| Compound | Space group | Case | Functional | Result |
|---|---|---|---|---|
| MgCuZn2Se4 | I-42m | - | r2SCAN meta-GGA | a 5.645 Å; c lattice constant 11.55 Å; mass density 4.823 g/cm³; mean NN distance 2.431 Å; minimum nearest-neighbour distance 2.397 Å |
| Pd4Ag5 | I4/mmm | (001) surface plane, 7.9 Å film | HSE06 hybrid DFT | work function φ 4.6 eV |